Simulation summary

| Formula | Method | Remark | Result |
|---|---|---|---|
| amorphous Si23Ag20S57 | r2SCAN+rVV10 | a learned potential made the glass | ρ 3.494 g/cc; tensile modulus 30.7 GPa; average coordination number 3.42; average bond distance 2.364 Å; per-atom formation energy -0.460 eV per atom |
| non-crystalline titanium silicon oxide (Ti₀.₉₁Si₀.₀₉O₂) | r2SCAN+rVV10 | a learned potential made the glass | ρ 3.774 g/cc; tensile modulus 127 GPa; mean cationic coordination number ⟨CN⟩ 5.50; average bond distance 1.915 Å; per-atom formation energy -3.25 eV per atom |
| non-crystalline SiTiLaSrOx (Si:Ti:La:Sr = 50:25:16:9) | r2SCAN+rVV10 | a learned potential made the glass | ρ 3.662 g/cc; tensile modulus 79.4 GPa; mean cationic coordination number ⟨CN⟩ 5.16; average bond distance 2.032 Å; per-atom formation energy -3.22 eV per atom |
| non-crystalline Ag–As–Sb–Se (15 at.% Ag, 15 at.% As, 20 at.% Sb and 50 at.% Se) | r2SCAN+rVV10 | a learned potential made the glass | ρ 5.583 g/cc; tensile modulus 24.6 GPa; average coordination number 3.29; average bond distance 2.645 Å; per-atom formation energy -0.102 eV per atom |
| non-crystalline InGeS (atomic ratio In:Ge:S = 20:50:30) | r2SCAN+rVV10 | a learned potential made the glass | ρ 4.856 g/cc; tensile modulus 58.3 GPa; average coordination number 3.58; average bond distance 2.530 Å; per-atom formation energy -0.150 eV per atom |
| non-crystalline Ge–Te–S (27 at.% Ge, 28 at.% Te and 45 at.% S) | r2SCAN+rVV10 | a learned potential made the glass | ρ 3.790 g/cc; tensile modulus 17.8 GPa; average coordination number 2.55; average bond distance 2.373 Å; per-atom formation energy -0.172 eV per atom |
| non-crystalline ZnGaSnOx (Zn:Ga:Sn = 69:19:12) | r2SCAN+rVV10 | a learned potential made the glass | ρ 5.706 g/cc; tensile modulus 101 GPa; mean cationic coordination number ⟨CN⟩ 4.50; average bond distance 1.979 Å; per-atom formation energy -1.69 eV per atom |
| amorphous Sb31Ge7S50Se12 | r2SCAN+rVV10 | a learned potential made the glass | ρ 3.986 g/cc; tensile modulus 18.1 GPa; average coordination number 2.52; average bond distance 2.455 Å; per-atom formation energy -0.222 eV per atom |
| non-crystalline Al-Si-Y-O-N (cation ratio Al:Si:Y = 48:27:25, N/(N+O) = 0.2) | r2SCAN+rVV10 | a learned potential made the glass | ρ 3.641 g/cc; tensile modulus 134 GPa; mean cationic coordination number ⟨CN⟩ 4.75; average bond distance 1.952 Å; per-atom formation energy -2.91 eV per atom |
| non-crystalline Ge–Te–Se (8 at.% Ge, 33 at.% Te and 59 at.% Se) | r2SCAN+rVV10 | a learned potential made the glass | ρ 4.834 g/cc; tensile modulus 15.9 GPa; average coordination number 2.24; average bond distance 2.520 Å; per-atom formation energy 0.0274 eV per atom |
| non-crystalline Ag–Te–Se (5 at.% Ag, 13 at.% Te and 82 at.% Se) | r2SCAN+rVV10 | a learned potential made the glass | ρ 4.807 g/cc; tensile modulus 15.8 GPa; average coordination number 2.28; average bond distance 2.493 Å; per-atom formation energy 0.0933 eV per atom |
| amorphous Sb32Ge30Sn8S30 | r2SCAN+rVV10 | a learned potential made the glass | ρ 4.934 g/cc; tensile modulus 35.6 GPa; average coordination number 3.14; average bond distance 2.602 Å; per-atom formation energy -0.0559 eV per atom |
| non-crystalline Si-Y-Al-O-N (cation ratio Si:Y:Al = 49:30:21, N/(N+O) = 0.32) | r2SCAN+rVV10 | a learned potential made the glass | ρ 3.659 g/cc; tensile modulus 128 GPa; mean cationic coordination number ⟨CN⟩ 4.78; average bond distance 1.974 Å; per-atom formation energy -2.64 eV per atom |
| non-crystalline Ga–Te (19 at.% Ga and 81 at.% Te) | r2SCAN+rVV10 | a learned potential made the glass | ρ 5.483 g/cc; tensile modulus 20.5 GPa; average coordination number 2.70; average bond distance 2.730 Å; per-atom formation energy -0.0781 eV per atom |
| non-crystalline Si-Al-O-N (cation ratio Si:Al = 64:36, N/(N+O) = 0.35) | r2SCAN+rVV10 | a learned potential made the glass | ρ 2.833 g/cc; tensile modulus 148 GPa; mean cationic coordination number ⟨CN⟩ 4.16; average bond distance 1.741 Å; per-atom formation energy -2.29 eV per atom |
| non-crystalline Hf-Si-O-N (cation ratio Hf:Si = 52:48, N/(N+O) = 0.5) | r2SCAN+rVV10 | a learned potential made the glass | ρ 6.892 g/cc; tensile modulus 165 GPa; mean cationic coordination number ⟨CN⟩ 5.06; average bond distance 1.977 Å; per-atom formation energy -2.34 eV per atom |
| non-crystalline Al-Si-O-N (cation ratio Al:Si = 55:45, N/(N+O) = 0.3) | r2SCAN+rVV10 | a learned potential made the glass | ρ 2.929 g/cc; tensile modulus 161 GPa; mean cationic coordination number ⟨CN⟩ 4.22; average bond distance 1.766 Å; per-atom formation energy -2.47 eV per atom |
| non-crystalline HfAlOx (Hf:Al = 76:24) | r2SCAN+rVV10 | a learned potential made the glass | ρ 8.272 g/cc; tensile modulus 149 GPa; mean cationic coordination number ⟨CN⟩ 6.01; average bond distance 2.055 Å; per-atom formation energy -3.61 eV per atom |
| non-crystalline Ga–Ge–As–S (11.5 at.% Ga, 22 at.% Ge, 24 at.% As and 42.5 at.% S) | a learned potential | - | ρ 3.741 g/cc; atomic density (N) 40.51 atoms/nm³; average coordination number 2.972 |
| non-crystalline SnGeWOx (Sn:Ge:W = 50:30:20) | r2SCAN+rVV10 | a learned potential made the glass | ρ 5.481 g/cc; tensile modulus 64.2 GPa; mean cationic coordination number ⟨CN⟩ 5.06; average bond distance 1.933 Å; per-atom formation energy -1.80 eV per atom |
| non-crystalline LaZrOx (La:Zr = 64:36) | r2SCAN+rVV10 | a learned potential made the glass | ρ 5.994 g/cc; tensile modulus 96.2 GPa; mean cationic coordination number ⟨CN⟩ 6.60; average bond distance 2.361 Å; per-atom formation energy -3.71 eV per atom |
| non-crystalline Si-B-O-N (cation ratio Si:B = 80:20, N/(N+O) = 0.29) | r2SCAN+rVV10 | a learned potential made the glass | ρ 2.376 g/cc; tensile modulus 95.0 GPa; mean cationic coordination number ⟨CN⟩ 3.76; average bond distance 1.622 Å; per-atom formation energy -2.25 eV per atom |
| non-crystalline Hf-Lu-Al-O-N (cation ratio Hf:Lu:Al = 73:16:11, N/(N+O) = 0.5) | r2SCAN+rVV10 | a learned potential made the glass | ρ 9.457 g/cc; tensile modulus 153 GPa; mean cationic coordination number ⟨CN⟩ 5.61; average bond distance 2.133 Å; per-atom formation energy -2.64 eV per atom |
| non-crystalline SiLaAlOx (Si:La:Al = 60:30:10) | a learned potential | - | ρ 3.617 g/cc; atomic density (N) 67.76 atoms/nm³; mean cationic coordination number 4.922 |
| amorphous Sb28Ge10Se57Te5 | r2SCAN+rVV10 | a learned potential made the glass | ρ 4.944 g/cc; tensile modulus 16.5 GPa; average coordination number 2.58; average bond distance 2.576 Å; per-atom formation energy -0.183 eV per atom |
| non-crystalline TaLaOx (Ta:La = 70:30) | r2SCAN+rVV10 | a learned potential made the glass | ρ 7.524 g/cc; tensile modulus 93.8 GPa; mean cationic coordination number ⟨CN⟩ 6.32; average bond distance 2.167 Å; per-atom formation energy -3.29 eV per atom |
| non-crystalline ZnSnHfOx (Zn:Sn:Hf = 68:20:12) | r2SCAN+rVV10 | a learned potential made the glass | ρ 6.533 g/cc; tensile modulus 110 GPa; mean cationic coordination number ⟨CN⟩ 4.85; average bond distance 2.027 Å; per-atom formation energy -1.95 eV per atom |
| non-crystalline Sb–Te (28 at.% Sb and 72 at.% Te) | r2SCAN+rVV10 | a learned potential made the glass | ρ 5.867 g/cc; tensile modulus 19.8 GPa; average coordination number 2.64; average bond distance 2.901 Å; per-atom formation energy 0.0332 eV per atom |
| non-crystalline BLaSiPOx (B:La:Si:P = 39:30:26:5) | r2SCAN+rVV10 | a learned potential made the glass | ρ 3.815 g/cc; tensile modulus 65.6 GPa; mean cationic coordination number ⟨CN⟩ 4.70; average bond distance 1.994 Å; per-atom formation energy -3.07 eV per atom |
| non-crystalline SiMgAlOx (Si:Mg:Al = 50:28:22) | r2SCAN+rVV10 | a learned potential made the glass | ρ 2.731 g/cc; tensile modulus 92.1 GPa; mean cationic coordination number ⟨CN⟩ 4.31; average bond distance 1.794 Å; per-atom formation energy -3.02 eV per atom |
| non-crystalline SiBOx (Si:B = 52:48) | r2SCAN+rVV10 | a learned potential made the glass | ρ 2.037 g/cc; tensile modulus 37.4 GPa; mean cationic coordination number ⟨CN⟩ 3.51; average bond distance 1.517 Å; per-atom formation energy -2.76 eV per atom |
| amorphous Nb58Bi34Si8 oxide | r2SCAN+rVV10 | a learned potential made the glass | ρ 5.646 g/cc; tensile modulus 58.0 GPa; mean cationic coordination number ⟨CN⟩ 5.44; average bond distance 2.070 Å; per-atom formation energy -2.47 eV per atom |